DFT results

Crystal & System & Functional & Remark & Quadrupole coupling C_Q of ¹⁷O [MHz] \\
\hline
a-InGaZnO4 obtained at a quenching rate of 270 K ps⁻¹ & O atom (bonded to 2 In, 1 Ga and 1 Zn at 2.00 to 2.16 Å), defect-free quenched configuration #8 & LAK on r2SCAN geometries & such values missed their lab check; a learned potential made the glass & 2.30 \\